First-principles data

crystal  system  functional  remark  BE(W 4f7/2) relative to the Fermi edge with single-line experimental calibration [eV]  ΔEB(W 4f7/2) relative to the substrate line [eV]
bare W(110)  surface W atom (bonded to 10 W, and to 2 C and Ru of the adsorbate; 0.1 Å below the adsorbate-free surface's top heavy atom; one of 2 alike) beside intact adsorbed tricarbonyl(1,3-cyclohexadiene)ruthenium, coverage 0.88 per nm²  RPBE ΔSCF on r²SCAN+rVV10 geometries  its lab check passed, but had no case like this; partly dissociated, with a bond stretched by over 18%  31.20  -0.20